With RPBE+D3, we obtain for an isolated sheet of sodium tetrachlorobismuthate (NaBiCl₄) an electron affinity χ of 4.47 eV.
Calculations on an isolated sheet of ordered MoSe₁.₅S₀.₅ with DFT (r2SCAN) (remark: doubtful) yield an electron affinity χ of 4.27 eV.
Calculations on an isolated sheet of WSeTe with PW91 (remark: doubtful) yield an electron affinity χ of 3.26 eV.
Calculations on a sheet of GeSb2Se4 with DFT (PBEsol) (remark: doubtful) yield an electron affinity χ of 4.78 eV.